transition-state theory on rev-vdW-DF2//r²SCAN+rVV10 predicts that the reaction HfCl4 → HfCl3* + Cl* at a full inhibitor layer of butanoic acid (bound by nPrCOOH + OH* → C4H7O2* + H2O; 5.0 per nm²) on amorphous HfO₂ surface bearing 6.7 OH groups per nm² (1.19 nm² cell, gas at 10 Pa) (remark: not checked against measurements; from a constrained structure, not a true saddle; one patch of a glass that a learned potential made; the inhibitors move aside, over an unknown barrier; the top may be a constrained point on the way into the layer; the top of the way in, as none of the reaction's own was located; with estimated vibrations) has a Arrhenius activation energy of the reaction from the adsorbed state (250 °C) of 1.56 eV, a log10 of the rate constant of the reaction from the adsorbed state in s⁻¹ (250 °C) of -3.6 and a log10 of the forward rate per site in s⁻¹, ignoring the reverse reaction (250 °C) of -13.2. optB88-vdW//r²SCAN+rVV10 gives bis(N,N'-diisopropylacetamidinato)manganese adsorbed on pristine TiN(100) (1.78 nm² cell) (remark: not checked against measurements) a molecular adsorption energy (negative if bound) of -2.56 eV. transition-state theory on r²SCAN+rVV10 predicts that the reaction Mo(PhEt)(PhEt·H)* + H2 → MoH(PhEt)(PhEt·H)* + H* (with that H on an atom that held the fragment, and then MoC16H22 leaves to the gas) on amorphous SiO₂ at 4.1 OH·nm⁻² bearing the O-Mo(PhEt)(PhEt·H)* species left when Mo(PhEt)2 reacts with O-H* and the H goes onto one ethylbenzene ring (1.45 nm² cell, gas at 10 Pa) (remark: not checked against measurements; a lower path may exist; an approximate top, which may be no true saddle; an upper limit; one patch of a glass that a learned potential made; the precursor's own reaction is doubtful; the saddle covers only part of the step; the slab has a lower form) has a log10 of the net rate per site in s⁻¹, ignoring competing reactions (150 °C) of -8.3, a log10 of the net rate per site in s⁻¹, ignoring competing reactions (250 °C) of -6.1, a log10 of the net rate per site in s⁻¹, ignoring competing reactions (350 °C) of -4.6 and a log10 of the net rate per site in s⁻¹, ignoring competing reactions (450 °C) of -3.5. r²SCAN+rVV10 predicts that (tert-butylimido)tris(dimethylamido)tantalum adsorbed on a full inhibitor layer of aniline (bound by aniline → C6H6N* + ½ H2; 2.7 per nm²) on clean W(110) surface (1.48 nm² cell) has a shortest distance from the molecule's H to an inhibitor's C of 2.51 Å, a height of the precursor's Ta above the undisturbed layer's top heavy atom of 1.7 Å and a net Bader charge of the adsorbed molecule of -0.01 e.